DFT results

Within PBEsol (partly with r2SCAN force constants) + T-matrix and Boltzmann transport, the Zr_Ga defect in indium gallium zinc oxide (R3m) (ordered model, charge +1, no free-carrier scattering, 1e20 defects/cm³, averaged over directions) (remark: the same calculation in r2SCAN missed its lab check on dopants that give free carriers; the defect's scattering is probably a little low; the real, disordered material conducts heat much less well) is found to have a lattice thermal conductivity (LTC) at T = 200 K of 37.5 W/m·K, a lattice thermal conductivity (LTC) at T = 400 K of 15.6 W/m·K and a lattice thermal conductivity (LTC) at T = 600 K of 9.75 W/m·K. Within HSE06 (partly with r2SCAN force constants) + T-matrix and Boltzmann transport, the Fe_i defect in 4H-silicon carbide (4H polytype, neutral, 2 unpaired electrons, 1e20 defects/cm³, averaged over directions) (remark: the same calculation in r2SCAN missed its lab check; leaves out scattering by the defect's spin or reorientation; from a small supercell, whose images affect the defect strongly) is found to have a lattice thermal conductivity (LTC) at T = 200 K of 235 W/m·K, a lattice thermal conductivity (LTC) at T = 400 K of 116 W/m·K and a lattice thermal conductivity (LTC) at T = 600 K of 83.5 W/m·K.